* ZrHfO4 [Pc, monoclinic], Pt_{Hf}, polar orthorhombic phase, Hf and Zr in alternate (001) planes, charge -1, spin 1/2, about C1 symmetry, nucleus: Pt with 5 O at 2.02 to 2.20 Å, part of the defect and with the most spin: PBEsol on HSE06 geometries (remark: transition-metal guests' couplings missed their lab check; the orbital term is left out, and may be large) ¹⁹⁵Pt dipolar hyperfine constant A_dip (A∥ = A_iso + 2A_dip) 235 MHz
* AlN, Pt_{Al}, charge +1, spin 1, about C3v symmetry, nucleus: Pt with 4 N at 2.03 to 2.05 Å, part of the defect and with the most spin: HSE06 (remark: transition-metal guests' couplings missed their lab check; the orbital term is left out, and may be large) ¹⁹⁵Pt dipolar hyperfine constant A_dip (A∥ = A_iso + 2A_dip) -238 MHz
* Si, (Pt_{Si} + Sn_{Si}) complex, charge -1, spin 1/2, about C1 symmetry, nucleus: Pt with 3 Si at 2.31 Å and 1 Sn at 2.56 Å, part of the defect and with the most spin: DD-PBE0 on HSE06 geometries (remark: transition-metal guests' couplings missed their lab check; sensitive to the k-mesh; rough, as it's sensitive to the k-mesh; the orbital term is left out, and may be large) ¹⁹⁵Pt dipolar hyperfine constant A_dip (A∥ = A_iso + 2A_dip) 247 MHz